Calculated properties

Within r²SCAN, one impact of a neutral 25 eV Cl atom on initially bare Si(100), with buckled dimers (p(2×2)), after adding 13.5 F per nm² (incident along the normal, aimed at a point 0.1 Å from the highest Si atom, on a line that passes 1.30 Å from F 0.8 Å above the top and 1.50 Å from F 0.6 Å above the top, slab at 0 K, at the moment of the greatest force on the projectile) (remark: not checked against measurements; one trajectory, not a mean) is found to have an E_pot − E_pot(slab at rest, projectile at ∞) of 13.07 eV.